[r²SCAN] 4H-silicon carbide, Si-site vacancy, at the k site of the Si sublattice, magnetization 3 μB (charge state -1) and 2 μB (charge state -2), metastable geometry in charge state -1 (remark: the carrier changes its orbital on the way; from an extrapolated curve; such barriers missed their lab check, and real ones can be far lower): classical electron trapping barrier from configuration-coordinate potential energy curves, defect charge -1 before capture = 0.08 eV
[harmonic transition-state theory on RPBE//rev-vdW-DF2] the reaction SiI2CH3* → SiICH3* + I* on Si-terminated PtSi(011) (axes b < a < c) (remark: no saddle, as the path falls straight to the products): log10 of the rate constant of the forward reaction in s⁻¹ at 200 °C = 7.1, log10 of the rate constant of the forward reaction in s⁻¹ at 300 °C = 8.0, log10 of the rate constant of the forward reaction in s⁻¹ at 400 °C = 8.7, log10 kb (s⁻¹ per site, unit coverages) at 300 °C = 5.8
[r2SCAN ΔSCF] amorphous mixed oxide of indium, gallium and zinc in the atomic proportions 1:1:2, O atom (of a hydroxyl; neighbours Zn at 2.05 Å (which has 5 O), In at 2.24 Å (6 O), Zn at 2.24 Å (4 O); H at 0.972 Å; 0.97 Å from the defect) at interstitial H (charge -1; as a hydroxyl; nearest metals Zn at 2.5 Å, In at 2.6 Å, Zn at 2.6 Å, Zn at 2.9 Å and Zn at 3.0 Å) (remark: a learned potential made the glass; it may ionize in a larger cell; metals trap two of the electrons, and in HSE06 such forms are almost never as stable as charge +1; includes a lasting rearrangement of the glass; without the cell's charged background, about 0.2 eV higher per unit of positive charge): ΔEB(O 1s) with respect to the pristine-film O average = 0.97 eV
[r2SCAN+rVV10] otherwise H-covered Si(001)-2×1, reaction SiH2* → Si* + H2(g) (elimination from an adsorbed fragment; the group's H leaves with one of its own H atoms) bridging neighbouring atoms of two dimers in one row (Si and Si), 2.36 nm² cell (remark: not checked against measurements): overall reaction energy, products separated = 1.30 eV, energy change of reaction up to the adsorbed products = 1.29 eV, desorption energy of the gaseous product = 0.02 eV
[HSE06 (partly with r2SCAN force constants) + T-matrix and Boltzmann transport] indium phosphide (InP), In-site Sb, with 1 × 10²⁰ cm⁻³ of charge-neutral defects (remark: the same calculation in r2SCAN missed its lab check; from a small supercell, whose images affect the defect strongly; the force constants are rough): avg. phonon-defect scattering rate (ΔIFC only, f = 0.5 THz) = 1.5 ns⁻¹, avg. phonon-defect scattering rate (ΔIFC only, f = 1 THz) = 89 ns⁻¹, avg. phonon-defect scattering rate (ΔIFC only, f = 1.5 THz) = 160 ns⁻¹, avg. phonon-defect scattering rate (ΔIFC only, f = 2 THz) = 62 ns⁻¹, avg. phonon-defect scattering rate (ΔIFC only, f = 3 THz) = 25 ns⁻¹
[r2SCAN+rVV10] clean Cu(111), surface Cu atom (bonded to H and 9 Cu; level with the adsorbate-free surface's top heavy atom; one of 4 alike) beside the adsorbed product of the step H2 → H* + H* (H2 dissociates at a bond to H), surface concentration Γ = 1.14 nm⁻² (remark: the product may have lower forms): Cu–H bond length = 1.73 angstrom, minimum Cu–Cu bond length = 2.51 angstrom, upper end of the Cu–Cu bond-length range = 2.55 angstrom
[scalar-relativistic MP2] an isolated pair of neutral Cr and Lu atoms, lowest electronic state found, classical scattering by the repulsive part of the potential, by centre-of-mass energy (remark: not checked against measurements; less sure, as one determinant describes the pair poorly; far from CCSD(T), as second order isn't enough): transport cross-section σtr at E = 100 eV = 3.72 Å², transport cross-section σtr at E = 300 eV = 2.48 Å², transport cross-section σtr at E = 1000 eV = 1.46 Å², transport cross-section σtr at E = 3000 eV = 0.798 Å²
[r²SCAN] In-site Mg with added H close to the a-HfO2/a-In2O3 interface, 3.0 Å into the a-In2O3 from interface 1 (remark: one site in one model; includes a wider rearrangement of the stack; not checked against measurements): passivation reaction energy referenced to H2 molecules, with the Fermi level at mid-gap of amorphous In2O3 (negative = exothermic) = -2.46 eV